Simulation summary

Task: estimate the DFT (r2SCAN) result for FeNiGe (iron nickel germanide) (Pnma, No. 62) (treated as non-magnetic).
Answer: heat of formation 0.13 eV per atom

Q: What does DFT (r2SCAN) give for LiCa2Mn2P3 (lithium calcium manganese phosphide) (P63/mmc, No. 194)?
A: The heat of formation is -0.99 eV per atom.

Q: What does r²SCAN+rVV10 give for Zn2ZrTiTe6 (Pmn21)?
A: The heat of formation is -0.73 eV per atom.

Q: What does hybrid DFT (HSE06) give for Ni3CoO4 (Cmmm)?
A: The calculated direct band gap is 4.14 eV, the density is 6.73 g/cm^3 and the energy relative to the most stable decomposition products is 12 meV/atom.

Task: estimate the DFT (r2SCAN) result for MnInSi (manganese indium silicide) (Pnma, No. 62).
Answer: density 6.17 g/cm^3, energy relative to the most stable decomposition products 256 meV/atom, E_coh per atom 3.40 eV per atom and density of states at the Fermi level 0.43 per eV per atom

Q: What does DFT (r2SCAN) give for AlTh2ON3 (I4mm)?
A: The bulk elastic modulus is 200 GPa.

Q: What does r²SCAN+U give for CrO(PO4) (P4/n, No. 85)?
A: The bulk elastic modulus is 39 GPa.

Task: estimate the r²SCAN+rVV10 result for ScNiZn3Bi4 (P3) (remark: the magnetic order is undecided).
Answer: net magnetization 0.01 μB/atom

Experimentally, LaF3 (P-3c1) has a formation enthalpy of -1699.5 kJ/mol (298 K).
Q: What does DFT (r2SCAN) give for LaF3 (lanthanum fluoride) (Fm-3m, No. 225)?
A: The heat of formation is -4.36 eV per atom.

Q: What does DFT (r2SCAN) give for CdFe2Te4 (P21)?
A: The net magnetization is 0.00 μB/atom.

Task: estimate the DFT (r2SCAN) result for K2Si2B6O (R-3m).
Answer: heat of formation -0.49 eV per atom

Q: What does DFT (r2SCAN) give for MgTeO3 (R-3, No. 148)?
A: The bulk elastic modulus is 28 GPa.

Task: estimate the r²SCAN+rVV10 result for Sn3Se7 (tin selenide) (P-1, No. 2).
Answer: calculated direct band gap 1.03 eV

Q: What does hybrid DFT (HSE06) give for PbMg2O4 (lead magnesium oxide) (Imma, No. 74)?
A: The calculated direct band gap is 2.54 eV.

Q: What does r²SCAN+rVV10 give for ScIn5S4 (scandium indium sulfide) (P63/mmc, No. 194)?
A: The heat of formation is -0.79 eV per atom.

Q: What does DFT (r2SCAN) give for ZnAl2B2ON4 (P21, No. 4)?
A: The heat of formation is -1.52 eV per atom.

Q: What does r²SCAN+U+V give for NaVSe2 (R-3m) (element: V)?
A: The average U value from linear response theory with r²SCAN is 5.33 eV and the average metal–ligand intersite Hubbard V from linear response (r2SCAN) is 0.34 eV.

Task: estimate the r²SCAN+rVV10 result for Mg2NiP2 (P63/mmc).
Answer: V/N 15.4 Å3/atom

Task: estimate the DFT (r2SCAN) result for Ag2IrWO6 (C2).
Answer: heat of formation -1.13 eV per atom

Q: What does G0W0 with the Bethe-Salpeter equation (from r²SCAN) give for Na4CaCd3Zr2O10 (C2/m, No. 12)?
A: The lowest direct exciton energy (G0W0+BSE) is 3.93 eV.

Task: estimate the r²SCAN+U result for Cu2FeSc4AlO10 (P-6m2, No. 187).
Answer: bulk elastic modulus 177 GPa

Q: What does DFT (r2SCAN) give for Ta4Si (P4/mbm)?
A: The V/N is 17.0 Å3/atom.

Q: What does r²SCAN+rVV10 give for Y2CdS4 (I-4m2)?
A: The modulus of rigidity (G) is 35 GPa and the Young's modulus of elasticity is 91 GPa.

Task: estimate the DFT (r2SCAN) result for FeCoGe2 (iron cobalt germanide) (P6/mmm, No. 191).
Answer: V/N 14.0 Å3/atom